We ran Boltzmann transport with scattering in proportion to the density of states (r²SCAN's bands fitted to HSE06's, with spin-orbit coupling) on ordered Hg0.5Cd0.5Te0.5Se0.5 in R3m (temperature: 300, bands: hse06) and found that its Seebeck coefficient without doping at 300 K, with scattering in proportion to the density of states is -129 μV/K.
When Bi2OSr3 in Pbam (temperature: 300, bands: hse06) is calculated with Boltzmann transport with scattering in proportion to the density of states (r²SCAN's bands fitted to HSE06's, with spin-orbit coupling), the Seebeck coefficient without doping at 300 K, with scattering in proportion to the density of states is 136 μV/K.
When AgCuHgGeTe4 in I-4 (temperature: 300, bands: hse06) is calculated with Boltzmann transport with scattering in proportion to the density of states (r²SCAN's bands fitted to HSE06's, with spin-orbit coupling), the Seebeck coefficient without doping at 300 K, with scattering in proportion to the density of states is -105 μV/K.